DFT results

Hf2MoO6 (P-1) was studied in r2SCAN+U, where its magnetization equals 0.23 T.